Computed values

An O atom (in CH4GaO; bonded to H and Ga, and to Ga of the surface) of the adsorbed product of the step O-GaMe2* + H2O → O-GaMe(OH)* + CH4 (earlier: GaMe3 binds at O-H and loses Me as CH4) on amorphous InGaZnO4 with 6.9 OH per nm² (coverage 0.86 per nm²) was studied in r2SCAN ΔSCF on r2SCAN+rVV10 geometries (remark: not checked against measurements; one small patch, and a learned potential made the glass; the surface is metastable, as it has a lower form; the product may have lower forms), where its O 1s XPS peak shift in binding energy, referenced to O with 2 bonded H neighbours in H2O vapour equals -2.23 eV, its O 1s binding-energy shift excluding final-state relaxation, relative to O coordinated to 2 H in gaseous H2O equals 0.66 eV and its screening contribution to the O 1s binding energy shift with respect to O bound to 2 H atoms in gaseous H2O equals -2.89 eV.

Within r²SCAN, an Al vacancy (VAl) in corundum (Al2O3) (lowest formation energy configuration for each q) (remark: the supercell may bias an open shell's anisotropy; not checked against measurements) is found to have a lowest principal value of the defect elastic dipole, q = -1, Fermi energy at the valence-band maximum (expansion positive) of 3.0 eV, an intermediate principal value of the elastic dipole tensor (positive = expansive) for charge state -1, Fermi level at the VBM of 6.7 eV and a P1 in the -1 charge state for EF = Ev (elastic dipole principal values ordered P1 ≥ P2 ≥ P3, positive for dilatation of the crystal) of 6.7 eV.

An Os substitutional on Si (OsSi) in alpha-quartz SiO2 in P3221, No. 154 (total spin moment of 1 μB in the +1 charge state and 0 μB in the 0 charge state) was studied in r²SCAN (remark: the spin is unsure; such values missed their lab check), where its photoluminescence linewidth at 0 K for recombination of a conduction-band electron with the defect in charge state +1 equals 0.56 eV and its emission FWHM at 0 K for hole capture in charge state 0 equals 0.57 eV.

Within r²SCAN, Pca2₁ HfO2 (single-domain (101) epitaxial film at +1% in-plane biaxial strain, 1 ∥ long axis, 3 ∥ polarization defined relative to the fluorite phase) (remark: not checked against measurements) is found to have an elastic tensor component C44 of 93 GPa, an elastic tensor component C55 of 86 GPa and an elastic tensor component C66 of 129 GPa.